* Cd<sub>3</sub>Zn<sub>4</sub>Te<sub>7</sub> in R3m, Cu<sub>Cd</sub> (site 2 of 3), 1-in-9 replacement: r²SCAN (remark: doubtful: the moment doesn't fit the electron count, so bands are partly filled on this k-mesh) M<sub>tot</sub> per cell 0.556 μ_B, maximum local spin moment 0.113 μ_B
* GeSb<sub>4</sub>Se<sub>4</sub> in P-3m1: HSE06 (remark: doubtful: it includes the strain energy of another functional's geometry) ΔH<sub>f</sub> -0.16 eV/atom
* Sc<sub>3</sub>RuAl<sub>2</sub> in P4/mmm, neutral Sc<sub>Ru</sub>, 24-atom simulation cell: r²SCAN average nearest-neighbor outward relaxation at the defect site 0.124 Å, maximum host-atom displacement Δr<sub>max</sub> 0.138 Å
* Ag5Al3 in P-4m2, Ga substituting for Al (next to 8 Ag and 4 Al), 1 in 12: HSE06 (remark: doubtful: it includes the strain energy of another functional's geometry) substitutional energy 0.13 eV
* La<sub>2</sub>CuO<sub>4</sub> in Cmce, Sr<sub>La</sub>, 1-in-8 replacement: r²SCAN+SOC (remark: doubtful: it includes the strain energy of another functional's geometry) substitutional energy 2.07 eV
* YAgAl in P-62m, (10-10) surface, 18.6 Å film: WC DOS near E<sub>F</sub> (about ±0.2 eV) 0.702 states/eV per atom
* Ga<sub>3</sub>Al<sub>4</sub>P<sub>2</sub>As<sub>5</sub> in R3m, neutral As<sub>Ga</sub> (site 3 of 3), 56-atom cell, μ<sub>i</sub> = μ<sub>i</sub>(pure element): LDA (remark: doubtful: it includes the strain energy of another functional's geometry) formation enthalpy 2.02 eV
* TiCuAl<sub>6</sub> in Cmmm, neutral Cu<sub>Ti</sub>, 32-atom cell, μ<sub>i</sub> = μ<sub>i</sub>(pure element): HSE06 (remark: doubtful: it includes the strain energy of another functional's geometry) formation enthalpy 1.91 eV
* antifluorite Mg2Ge in Fm-3m: PBEsol arithmetic mean of the Voigt and Reuss shear moduli 42.79 GPa, E<sub>VRH</sub> 101.3 GPa, elastic tensor component C<sub>11</sub> 113.0 GPa, elastic tensor component C<sub>12</sub> 23.71 GPa, elastic tensor component C<sub>44</sub> 41.61 GPa, ν<sub>VRH</sub> 0.184; vs experimental value: shear modulus = 46.8 GPa (Voigt average from measured stiffnesses), C11 = 117.9 GPa, C12 = 23 GPa (single crystal, 298 K, adiabatic), C44 = 46.5 GPa
* In<sub>6</sub>Al<sub>7</sub> in R-3m: r²SCAN ΔH<sub>f</sub> 0.13 eV/atom
* Ag2In2SSe3 in C2, O substituting for S, 1 in 4: MACE-MPA-0 (machine-learned potential) substitutional energy -0.77 eV
* AgGa<sub>6</sub> in P4/mmm, neutral V<sub>Ga</sub> (8-fold site), in the gallium-rich limit, using a cell of 28 atoms: LDA (remark: doubtful: it includes the strain energy of another functional's geometry) formation enthalpy 0.52 eV